Computed values

* CaNi(CO3)2 [R-3, No. 148]: r2SCAN+U largest local moment 1.73 Bohr magnetons, volume magnetization μ_0M 0.22 T, energy change from FM to the most stable non-FM ordering 0.0 meV per magnetic atom
* SrCrBi [P4/nmm, No. 129]: r2SCAN ρ 6.57 g cm⁻³, energy above the lowest-energy combination of other phases 152 meV/atom, energy of cohesion 3.05 eV atom⁻¹, Fermi-level density of states 0.01 per eV per atom
* Li7O2F3 [P3m1, No. 156]: r2SCAN ρ 2.14 g cm⁻³, energy above the lowest-energy combination of other phases 44 meV/atom, energy of cohesion 4.15 eV atom⁻¹
* K2NaTlBi2 [Ibam, No. 72]: r2SCAN+rVV10 volume 36.1 Å3/atom
* CuFeGe2O6 [C2/c, No. 15]: r2SCAN net spin moment 0.00 Bohr magnetons per atom
* SeIBr [Pna21, No. 33]: HSE06 theoretical min. direct gap 1.84 eV
* CdNbBr6 [P312, No. 149]: constrained RPA (on PBEsol's bands without spin) cRPA Hubbard U for the frontier d bands 2.4 eV, cRPA Hund's coupling J for the frontier d bands 0.23 eV, U/W (cRPA, frontier d bands) 3.63, ion-to-ion electron-transfer cost over the orbitals' spread due to hopping 2.37
* Lu2CdO4 [Fd-3m, No. 227]: r2SCAN enthalpy of formation -3.06 eV atom⁻¹
* HfNiGe [Pnma], compare: structure: RPBE RPBE equilibrium volume 15.84 Å3/atom, energy of formation E_f at the RPBE level -0.700 eV atom⁻¹
* Cs2PtF6 [P-3m1, No. 164]: PBE theoretical band gap 2.64 eV
* Cs3TaTe4 [I-43m, No. 217]: PBE net spin moment 0.00 Bohr magnetons per atom
* BaSrCuHgO4 [P4mm, No. 99]: r2SCAN ρ 6.60 g cm⁻³, energy above the lowest-energy combination of other phases 25 meV/atom, energy of cohesion 4.28 eV atom⁻¹
* Na3Pt4Ge4 [I-43m, No. 217]: r2SCAN theoretical band gap 0.00 eV
* Mo5SiC4 [P-6m2, No. 187]: r2SCAN ρ 8.24 g cm⁻³, energy above the lowest-energy combination of other phases 115 meV/atom, energy of cohesion 6.43 eV atom⁻¹, Fermi-level density of states 0.45 per eV per atom
* Mn4NI5 [I-4, No. 82]: r2SCAN+U enthalpy of formation -0.63 eV atom⁻¹
* AgBaSeF [P4/nmm]: HSE06 theoretical min. direct gap 2.33 eV
* LiFeS2 [R3, No. 146]: r2SCAN volume 24.1 Å3/atom
* LiPb3 [Pm-3m]: r2SCAN enthalpy of formation -0.15 eV atom⁻¹
* KTaS3 [Pnma, No. 62]: r2SCAN volume 27.8 Å3/atom
* LaCuZnAs2 [P3m1]: r2SCAN theoretical band gap 0.29 eV
* LuNi3Sn2 [P-62m, No. 189]: r2SCAN volume 16.9 Å3/atom
* RbLiSe [P4/nmm]: PBE incompressibility 21 GPa
* K2PoTe2 [Cmce]: HSE06 theoretical band gap 0.96 eV
* Gd2MnFeC4 [P-4m2]: r2SCAN largest local moment 6.96 Bohr magnetons, volume magnetization μ_0M 0.00 T, magnitude of the spin polarization at the Fermi level 0.0 %, energy change from FM to the most stable non-FM ordering -62 meV per magnetic atom